DFT results

| compound | symmetry | system | theory | remark | net spin moment [Bohr magnetons per atom] | measured |
|---|---|---|---|---|---|---|
| gamma′-trinickel aluminide | - | under biaxial strain of +1% in the (001) plane | AM05 | - | 0.17 | unstrained Ni3Al (Pm-3m): saturation moment per atom 0.0563 μB (magnetization measurement) |
| hexagonal Co5Ir | P-62m | [1-100]–[0001] shear strain: +1.2% | r²SCAN | - | 1.62 | - |
| monoclinic RuMnBr6 | C2/m | (010)-plane biaxial strain: -2.4%, cell clamped out of plane | r²SCAN+rVV10 | - | 0.83 | - |
| monoclinic PtSn2VS8 | P2/m | -1.2% [100] uniaxial strain | HSE | doubtful: the cells may be in different spin or electronic states, so their differences needn't come from the stated change | 0.08 | - |
| cubic Mn2Sc | Fd-3m | - | DFT-LDA | doubtful | 0.00 | - |
| U2CoS5 | C2/c | +1.5% biaxial strain in the (001) plane | PBEsol+SOC | - | 0.42 | - |
| tetragonal NbVCrN3 | I4mm | in the CrTiNbN3 lattice | r²SCAN | - | 0.71 | - |
| orthorhombic Fe5Ge2 | Ibam | under biaxial strain of +2% in the (001) plane | GGA-PBEsol | - | 1.37 | - |
| tetragonal Ni3Co | I4/mmm | - | r²SCAN | - | 1.03 | Co0.25Ni0.75 (alloy, fcc, Fm-3m): saturation moment per atom 0.876 μB (298 K) |
| rhombohedral MoNiMn2O6 | R3 | - | optB88-vdW | doubtful | 0.77 | - |
| FePd3B4 | Pmm2 | spins up-up-down | r²SCAN | - | 0.08 | - |
| tetragonal Ga2CoMgSr | P4/mmm | AFM, alternating (001) planes | GGA-PBEsol | - | 0.00 | - |